DFT results

Calculations on tetragonal CaPbB4C4 (No. 97) with SevenNet-0 (machine-learned potential) yield a ΔEf of -0.06 eV/atom. Calculations on monoclinic Pb2WO5 (No. 12) with r2SCAN yield an electron effective mass of 0.98 m_0. Calculations on monoclinic BaScGa8(010) (No. 12) (slab thickness = 4.6 Å) with rev-vdW-DF2 (remark: doubtful) yield an electronic density of states near the Fermi level (within about 0.2 eV) of 0.508 states/eV per atom. With LDA, we obtain for hexagonal Mo2Ni3P(10-10) (No. 194) (slab thickness = 4.1 Å) an E_vac − EF of 4.80 eV. With WC, we obtain for Hf2CN (P4/mmm) (remark: doubtful: it includes the strain energy of another functional's geometry) an enthalpy of mixing ΔH_mix from the Fm-3m end members HfN and HfC of -63.19 meV atom⁻¹. With PET-OMAD-S (machine-learned potential), we obtain for monoclinic TaTiAl8 (No. 10) a Hill shear modulus of 47.03 GPa, a Young's modulus E in the Hill approximation of 121.5 GPa, an ω_max(Γ) of the simulation cell of 344.9 cm-1 and an enthalpy of mixing ΔH_mix from the R-3m end members TiAl4 and TaAl4 of -7.220 meV atom⁻¹. Calculations on cubic ordered Al0.25Ga0.75P (No. 215) with GFN1-xTB (tight binding) yield an enthalpy of mixing ΔH_mix from the F-43m end members AlP and GaP of -34.48 meV atom⁻¹. Calculations on hexagonal CaGa2 (No. 194) with LDA yield an electronic density of states near the Fermi level (within about 0.2 eV) of 0.146 states/eV per atom.